formula, system, functional, remark, second-order 2D elastic constant C11 of a single sheet [N/m], second-order 2D elastic constant C12 of a single sheet [N/m]
antiparallel bilayer of PbBr2 in the CdI2 structure undergoing interlayer sliding from AbC AcB to AbC BaC stacking, "sites lettered from the bottom, anions in capitals", r²SCAN+rVV10, not checked against measurements, 15.8, 3.8
a bilayer of α-In2Se3-type In2S3 (fourfold side up) on α-In2Se3-type In2S3 (fourfold side down) sliding from AbBcA BaCcB to AbBcA CbAaC stacking, "at -2% biaxial strain, sites lettered from the bottom, anions in capitals", optB86b-vdW, not checked against measurements, 86.3, 37.5
"bilayer In2Te3 in the α-In2Se3 structure, fourfold sides pointing away from the interface, on the sliding path from AbBcA BaCcB to AbBcA CbAaC stacking", "sites lettered from the bottom, anions in capitals", LDA, not checked against measurements, 58.1, 25.3